DFT results

GGA-PBEsol gives Li2TaNbO6 (R3) (at 1.5 GPa) a change in volume of -1.169 %. GGA-PBE predicts that Pb2GaVO6 (P4/mmm) (at 4 GPa) has a change in volume of -2.384 %. GGA-PBEsol predicts that intermetallic Ti2Sn (P63/mmc, no. 194) (under 5 GPa pressure) has a change in volume of -3.571 %. GGA-PBE predicts that wurtzite LiCl (under 2 GPa pressure) has a change in volume of -6.771 %. GGA-PBE predicts that TiAgAl2 (P4/mmm) (at 6 GPa) has a change in volume of -4.834 %. r²SCAN predicts that D023 HfAl3 (I4/mmm, no. 139) (under 10 GPa pressure) has a change in volume of -7.194 %. r²SCAN predicts that Ag2CuSn (P3m1) (at 2 GPa) has a change in volume of -2.403 %. GGA-PBE predicts that potassium bismuth niobium oxide (KBiNb2O6) (P4/mmm, no. 123) (under 2.5 GPa pressure) has a change in volume of -1.359 %. GGA-PBE gives cobalt magnesium germanide (Co4MgGe) (P-6m2, no. 187) (under 5 GPa pressure) a change in volume of -3.272 %. PBE+D3(BJ) predicts that GaAlNSb (R3m, no. 160) (under 2 GPa pressure) has a change in volume of -2.925 %. GGA-PBEsol predicts that Sc2O2Se (I4/mmm) (at 3 GPa) has a change in volume of -2.676 %. GGA-PBEsol predicts that SrFeNO2 (P4/mmm, no. 123) (under 2.5 GPa pressure) has a change in volume of -1.496 %. GGA-PBE predicts that Li2MgSb2O7 (I4/mmm, no. 139) (under 6 GPa pressure) has a change in volume of -5.569 %. GGA-PBEsol predicts that hcp Cd (P63/mmc, no. 194) (under 4 GPa pressure) has a change in volume of -5.567 %. GGA-PBE gives yttrium scandium aluminum nitride (YSc2Al2N5) (R3m, no. 160) (under 6 GPa pressure) a change in volume of -2.791 %. GGA-PBE predicts that ordered Hg0.5Cd0.5Se (P3m1, no. 156) (under 3 GPa pressure) has a change in volume of -5.760 %. GGA-PBEsol gives lead tin selenide (PbSnSe2) (R-3m, no. 166) (under 4 GPa pressure) a change in volume of -6.186 %. rev-vdW-DF2 predicts that MoVP2I2 (P-6m2) (at 1.5 GPa) has a change in volume of -4.412 %. GGA-PBEsol gives silver lithium copper sulfide (AgLiCuS2) (I-4m2, no. 119) (under 2 GPa pressure) a change in volume of -2.835 %. GGA-PBEsol predicts that ordered In0.25Al0.75N (P3m1, no. 156) (under 2 GPa pressure) has a change in volume of -1.085 %. GGA-PBEsol gives scandium indium gallium oxide (ScInGa2O6) (P3m1, no. 156) (under 2 GPa pressure) a change in volume of -1.089 %. GGA-PBEsol predicts that Li2Ag4O3 (P-3m1) (at 4 GPa) has a change in volume of -4.899 %. rev-vdW-DF2 gives lead zinc selenide (PbZnSe2) (P-6m2, no. 187) (under 2 GPa pressure) a change in volume of -7.745 %. GGA-PBEsol predicts that KSbF6 (P42/mcm) (at 2.5 GPa) has a change in volume of -8.891 %.